Simulation summary

When monoclinic Hf4Zn5GaAl6 (space group Cm) (dopants on mutually distant sites) is calculated with r2SCAN (remark: doubtful), the energy change ΔE on forming the pair from isolated defects is 0.035 eV. When Mg7ReC12 (space group Cm) (far pair) is calculated with r2SCAN (remark: doubtful), the energy change ΔE on forming the pair from isolated defects is -2.020 eV. When Cd9SnSe8 (space group Cm) (close pair) is calculated with PBE0-1/3 (remark: doubtful: it includes the strain energy of another functional's geometry), the energy change ΔE on forming the pair from isolated defects is -1.777 eV. When Ga9Al6P3As10Te2 (space group P1) (far pair) is calculated with BEEF-vdW (remark: doubtful: it includes the strain energy of another functional's geometry), the energy change ΔE on forming the pair from isolated defects is 0.129 eV. We ran r2SCAN on trigonal Ga12Al4AsN13P2 (space group P3m1) (intermediate defect pair) (remark: doubtful: the reference from which the result counts may be unsound) and found that its energy change ΔE on forming the pair from isolated defects is -1.872 eV. We ran r²SCAN-L on monoclinic Nb5AsTe2 (space group Pm) (dopants on mutually distant sites) (remark: doubtful: it includes the strain energy of another functional's geometry) and found that its energy change ΔE on forming the pair from isolated defects is -1.159 eV. When rhombohedral Al2Fe25 (space group R-3m) (dopants on mutually distant sites) is calculated with LDA (remark: doubtful: it includes the strain energy of another functional's geometry), the energy change ΔE on forming the pair from isolated defects is -11.28 eV. We ran HSE06 on triclinic Mg10Zn2Sc (space group P-1) (dopants on mutually distant sites) (remark: doubtful: it includes the strain energy of another functional's geometry) and found that its energy change ΔE on forming the pair from isolated defects is -0.058 eV. We ran SevenNet-l3i5 (machine-learned potential) on monoclinic Y7ScSi8 (space group C2/m) (dopants on mutually distant sites) and found that its energy change ΔE on forming the pair from isolated defects is -0.003 eV. We ran mBEEF on orthorhombic Ta4PdIr11 (space group Ama2) (dopants on mutually distant sites) (remark: doubtful: it includes the strain energy of another functional's geometry) and found that its energy change ΔE on forming the pair from isolated defects is 0.035 eV. When monoclinic Ta7MoSi4 (space group C2) (intermediate defect pair) is calculated with HSE06 (remark: doubtful: it includes the strain energy of another functional's geometry), the energy change ΔE on forming the pair from isolated defects is -0.086 eV. We ran HSE06 on monoclinic Mg2Ac4Ni2O11N (space group Pm) (dopants on mutually distant sites) (remark: doubtful: it includes the strain energy of another functional's geometry) and found that its energy change ΔE on forming the pair from isolated defects is -1.019 eV. When monoclinic Pt8GaCu7 (space group C2/m) (intermediate defect pair) is calculated with HSE06 (remark: doubtful: it includes the strain energy of another functional's geometry), the energy change ΔE on forming the pair from isolated defects is -0.032 eV. When monoclinic Ir14PtAl3 (space group Pm) (two dopants in close proximity) is calculated with r²SCAN+SOC (remark: doubtful: it includes the strain energy of another functional's geometry), the energy change ΔE on forming the pair from isolated defects is 0.094 eV. We ran r²SCAN+SOC on triclinic Ag3CdBi8S15 (space group P1) (two dopants in close proximity) (remark: doubtful: it includes the strain energy of another functional's geometry) and found that its energy change ΔE on forming the pair from isolated defects is 0.100 eV. When triclinic In7GaGeP7 (space group P1) (two dopants in close proximity) is calculated with r²SCAN+D3(BJ), the energy change ΔE on forming the pair from isolated defects is -0.430 eV. When triclinic Zr10Mo10B2C13 (space group P-1) (two dopants in close proximity) is calculated with PBEsol (remark: doubtful: the cells may differ in a second way, such as a distortion that only some of them made, so their differences needn't come from the stated change), the energy change ΔE on forming the pair from isolated defects is -0.008 eV. We ran HSE06 on monoclinic Sr9Al8SnSi18 (space group C2/m) (dopants on mutually distant sites) (remark: doubtful: it includes the strain energy of another functional's geometry) and found that its energy change ΔE on forming the pair from isolated defects is 0.131 eV. We ran GFN1-xTB (tight binding) on triclinic In7HgP4As4 (space group P1) (dopants on mutually distant sites) (remark: doubtful: the cell, or its vacuum, may be too small for this result) and found that its energy change ΔE on forming the pair from isolated defects is 0.229 eV. When monoclinic La6Rh10Pt2Ga3As9 (space group C2) (two dopants in close proximity) is calculated with PBEsol (remark: doubtful: the cells may differ in a second way, such as a distortion that only some of them made, so their differences needn't come from the stated change), the energy change ΔE on forming the pair from isolated defects is -0.219 eV. We ran LDA on triclinic Cu5SbAs2Se8 (space group P1) (intermediate defect pair) (remark: doubtful: it includes the strain energy of another functional's geometry) and found that its energy change ΔE on forming the pair from isolated defects is -0.849 eV. When trigonal NaTi7Al4N4 (space group P-3m1) (intermediate defect pair) is calculated with HSE06 (remark: doubtful: it includes the strain energy of another functional's geometry), the energy change ΔE on forming the pair from isolated defects is 0.522 eV. We ran PBEsol on triclinic Al5B20C2N23 (space group P1) (two dopants in close proximity) (remark: doubtful: the cell isn't fully relaxed) and found that its energy change ΔE on forming the pair from isolated defects is -2.309 eV. When monoclinic SnPt11Al4 (space group Pm) (two dopants in close proximity) is calculated with SOGGA (remark: doubtful: it includes the strain energy of another functional's geometry), the energy change ΔE on forming the pair from isolated defects is 0.789 eV. We ran PBEsol on triclinic Zr5TaAsN5 (space group P1) (dopants on mutually distant sites) (remark: doubtful: the reference from which the result counts may be unsound) and found that its energy change ΔE on forming the pair from isolated defects is -1.238 eV. We ran HSE06 on Zr2ZnPd8Ag (space group Cm) (close pair) (remark: doubtful: it includes the strain energy of another functional's geometry) and found that its energy change ΔE on forming the pair from isolated defects is -0.127 eV. When orthorhombic Ir4ZnSn7 (space group Immm) (two dopants in close proximity) is calculated with PBEsol (remark: doubtful), the energy change ΔE on forming the pair from isolated defects is 0.237 eV. When trigonal Zr2Sn4S5ClSe6 (space group P3m1) (intermediate defect pair) is calculated with LDA, the energy change ΔE on forming the pair from isolated defects is 0.182 eV. When Ag2Cd4Tl2S7Cl (space group Cm) (far pair) is calculated with r2SCAN (remark: doubtful), the energy change ΔE on forming the pair from isolated defects is -0.376 eV. We ran BEEF-vdW on monoclinic Ga2Al5SiP2Sb6 (space group Cm) (intermediate defect pair) (remark: doubtful: it includes the strain energy of another functional's geometry) and found that its energy change ΔE on forming the pair from isolated defects is -0.078 eV. When SrMo6PS7 (space group R-3) (far pair) is calculated with HSE06 (remark: doubtful: it includes the strain energy of another functional's geometry), the energy change ΔE on forming the pair from isolated defects is -0.066 eV. When cubic Ni7RhAl8 (space group Fd-3m) (dopants on mutually distant sites) is calculated with HSE06 (remark: doubtful: it includes the strain energy of another functional's geometry), the energy change ΔE on forming the pair from isolated defects is 0.043 eV.